(11-24)[1-100] symmetric tilt grain boundary in AlB2-type TiB2 by r²SCAN (remark: a lower structure may exist) => nearest-neighbor B-B distance (shortest) 1.70 Å, minimum B-Ti internuclear distance 2.21 Å, nearest-neighbor Ti-Ti distance (shortest) 2.61 Å